Computed values

| compound | case | method | remark | centroid of the O K-edge X-ray absorption spectrum from 528 to 548 eV, broadened by 1 eV, aligned to the experimental peak of ZnO and averaged over the 3 O sites coordinated by 2 In and 2 Zn [eV] | E_centroid (O K-edge XAS, 528–548 eV, 1 eV broadening, calibrated to expt. ZnO peak, avg. of the 17 sites bonded to 3 In) [eV] | centroid of the O K-edge X-ray absorption spectrum from 528 to 548 eV, broadened by 1 eV, aligned to the experimental peak of ZnO and averaged over the 16 O sites coordinated by 3 In and 1 Zn [eV] | E_centroid (O K-edge XAS, 528–548 eV, 1 eV broadening, calibrated to expt. ZnO peak, avg. of the 18 sites bonded to 4 In) [eV] |
|---|---|---|---|---|---|---|---|
| amorphous In-Zn oxide (In:Zn = 5:1) | random O atom, defect-free | r2SCAN with half a core hole | such values missed their lab check; a learned potential made the glass | 538.54 | 538.34 | 538.44 | 538.30 |